DFT results

With r²SCAN+U, we obtain for MgNiFe4O8 (R3m) a magnitude of CQ(Ni) of 4.21 MHz and a highest Ni NQR frequency of 2.11 MHz. With DFT-r2SCAN, we obtain for Pd2GaAl4 (R-3m) a magnitude of CQ(Ga) of 46.5 MHz and a highest Ga NQR frequency of 23.3 MHz. Calculations on LiAlBr4 (I-4) with r²SCAN+rVV10 yield a magnitude of CQ(Al) of 0.297 MHz, a highest Al NQR frequency of 0.089 MHz, an EFG Vzz (Br) of 27.2 ×10²¹ V/m², a quadrupole asymmetry parameter for bromine of 0.34, a magnitude of CQ(Br) of 203 MHz and a highest Br NQR frequency of 104 MHz. With DFT-r2SCAN, we obtain for NaCaBeF5 (C2/c) a magnitude of CQ(Ca) of 3.86 MHz, a highest Ca NQR frequency of 0.819 MHz, an EFG Vzz (Be) of -0.053 ×10²¹ V/m², a quadrupole asymmetry parameter for beryllium of 0.70, a magnitude of CQ(Be) of 0.068 MHz and a highest Be NQR frequency of 0.037 MHz. Calculations on Ti3NbGa (P21/m) with DFT-r2SCAN yield a magnitude of CQ(Ga) of 9.02 MHz and a highest Ga NQR frequency of 4.91 MHz. With r²SCAN+rVV10, we obtain for Sc2InTe4 (Cmcm) a magnitude of CQ(In) of 238 MHz and a highest In NQR frequency of 39.5 MHz. Calculations on LaMgAg (P-6m2) with DFT-r2SCAN yield a magnitude of CQ(Mg) of 7.54 MHz, a highest Mg NQR frequency of 2.26 MHz, an EFG Vzz (Ag) of 10.8 ×10²¹ V/m² and a quadrupole asymmetry parameter for silver of 0.00. With DFT-r2SCAN, we obtain for Sr10MgRu4O20 (I4/m) a magnitude of CQ(Ru) of 54.8 MHz and a highest Ru NQR frequency of 15.3 MHz. With DFT-r2SCAN, we obtain for Na4OBr2 (I4/mmm) a magnitude of CQ(Br) of 2.08 MHz and a highest Br NQR frequency of 1.04 MHz. Calculations on Ni2IrGa (P4/mmm) with DFT-r2SCAN yield a magnitude of CQ(Ga) of 18.1 MHz and a highest Ga NQR frequency of 9.07 MHz. Calculations on Zr10RhSnSb4 (I422) with DFT-r2SCAN yield a magnitude of CQ(Sb) of 161 MHz and a highest Sb NQR frequency of 43.9 MHz. Calculations on Sc2AlSnC (P4/mmm) with DFT-r2SCAN yield a magnitude of CQ(Al) of 17.5 MHz, a highest Al NQR frequency of 5.24 MHz, an EFG Vzz (Sn) of -13.5 ×10²¹ V/m², a quadrupole asymmetry parameter for tin of 0.00, an EFG Vzz (C) of 1.89 ×10²¹ V/m² and a quadrupole asymmetry parameter for carbon of 0.00.